Computed values

- Ca₁₀LiIn [P1̄]: HISS mixing energy relative to Ca₅In and Ca₅Li in the C2/m structure -2.268 meV atom⁻¹